Simulation summary

HSE predicts that the (010) surface of Ti3AuAl2 (space group Cmmm) (5.9 Å film) has a vacuum work function of 4.04 eV.
WC gives the (11-20) surface of LaCrAs2 (space group R-3m) (4.0 Å film) a vacuum work function of 3.35 eV.
GGA-PBEsol predicts that the (010) InAu2SnBi surface (space group C2/m) (6.7 Å film) has a vacuum work function of 4.32 eV.
HISS gives the (11-20) surface of Mo2C (space group R-3m) (10.4 Å film) a vacuum work function of 3.97 eV. As measured, Mo2C (phase not stated) has a work function of 4.74 eV.
optB88-vdW predicts that the (100) VW8 surface (space group I4/mmm) (18.8 Å film) has a vacuum work function of 3.76 eV.
GGA-PBEsol predicts that a slab cut parallel to the (001) plane of Au2Cu3Al2 (about 13 Å thick (on the ordered crystal's own axes)) has a vacuum work function of 4.32 eV.
HSE gives the (110) surface of Cs2Pt3Te4 (space group Fmmm) (12.1 Å film) a vacuum work function of 4.01 eV.
r²SCAN gives the (10-10) surface of Ba2RhNi2 (space group R-3m) (3.7 Å film) (remark: doubtful: a label or description may not fit the structure that was computed) a vacuum work function of 2.32 eV.
r2SCAN+SOC gives the (110) Ca2LaRh surface (space group Cmcm) (11.2 Å film) a vacuum work function of 2.81 eV.
HSE gives a slab cut parallel to the (010) plane of MnB4 (about 11 Å thick) (remark: doubtful) a vacuum work function of 5.80 eV.
LDA gives a sheet of HfTiSe2Te2 (space group Cm) (3 layers) a vacuum work function of 5.29 eV.
HSE predicts that the (110) RuRhAlSi surface (space group F-43m) (8.3 Å film) has a vacuum work function of 4.86 eV.
LDA gives the (010) CuTiGe surface (space group Pnma) (5.7 Å film) a vacuum work function of 4.59 eV.
LDA predicts that the (100) surface of ZrNiSi (space group Imm2) (7.8 Å film) has a vacuum work function of 4.50 eV.
GGA-PBEsol gives the (001) surface of TaPt2 (space group Cmcm) (7.1 Å film) a vacuum work function of 4.91 eV.
r²SCAN gives the (100) Au3CuIn surface (space group Pmmn) (8.3 Å film) a vacuum work function of 4.53 eV.
HSE gives the (100) β-TiCu4 surface (6.7 Å film) a vacuum work function of 4.12 eV.
N12 gives the (010) surface of La2IrPd (space group P21/m) (8.7 Å film) a vacuum work function of 2.66 eV.
r2SCAN+SOC predicts that the (001) TaPd2 surface (space group I4/mmm) (8.4 Å film) has a vacuum work function of 5.06 eV.
GGA-PBEsol predicts that the (11-20) HfZr2NbN4 surface (space group R-3m) (6.4 Å film) has a vacuum work function of 3.14 eV.
HISS predicts that the (0001) Mg3YCu3 surface (space group P63/m) (6.5 Å film) has a vacuum work function of 3.64 eV.
v2-sregTM predicts that a slab cut parallel to the (110) plane of BeSnSb2 (about 11 Å thick (on the ordered crystal's own axes), with Bi for the outermost Sb) has a vacuum work function of 4.27 eV.
GGA-PBEsol gives the (11-20) Ba2Pt2Al surface (space group R-3m) (8.7 Å film) a vacuum work function of 2.54 eV.
LDA predicts that a two-dimensional structure of CoTe (space group P4/nmm) (2 layers) has a vacuum work function of 4.33 eV.